Computed values

formula & symmetry & method & B_0 [GPa] \\
\hline
Sb1 Sc2 Te1 & R3̄m & r2SCAN & 67 \\
Cu1 O2 Tm1 & Pnnm & r2SCAN & 125 \\
Be1 Ru3 & R3̄m & r2SCAN & 256 \\
Nb1 Ni4 Pd4 Sn8 Zr7 & Imm2 & r2SCAN & 133 \\
Ca2 Cu1 Nb1 O6 & P2₁/c & r2SCAN & 169 \\
Si1 Te2 Th2 & P3̄m1 & r2SCAN+D4 & 28 \\
Ga9 Ni3 Y1 & R32 & r2SCAN+U & 111 \\
Fe1 Ni13 O14 & P1̄ & r2SCAN+U & 210 \\
Ba1 Hf2 N4 Ti1 & R3̄m & r2SCAN & 194 \\
Ir1 Mo6 O16 Sc1 & Immm & r2SCAN+U & 240 \\
Ca1 Cd6 Mg2 & Immm & r2SCAN+rVV10 & 47 \\
Ge1 Si8 & P2₁/m & r2SCAN+rVV10 & 91 \\
Hf1 La4 N5 & R3̄m & r2SCAN & 152 \\
La1 Ni2 Zn3 & P6/mmm & r2SCAN & 106 \\
As1 Mn2 N1 Yb1 & Cmcm & r2SCAN & 80 \\
Ge1 Se2 Si1 Zr2 & P2₁/m & r2SCAN & 104 \\
C3HB2N2 & P-3m1 & r2SCAN+rVV10 & 139 \\
Ir1 Ru1 & P4/nmm & r2SCAN & 359 \\
tetragonal Fe₃B & I4̄ & r2SCAN & 194 \\
Rh2InGa & Fm-3m & r2SCAN & 188 \\
Ca1 Mg1 O26 Si6 Y8 & P3 & r2SCAN & 135 \\
Ag2 Sb1 Tb5 & Pna2₁ & r2SCAN+rVV10 & 47 \\
Bi2Ru2O7 & Fd-3m & PBEsol & 194 \\
Al1 Ba2 O16 Sr6 V3 & P1̄ & r2SCAN+U & 122 \\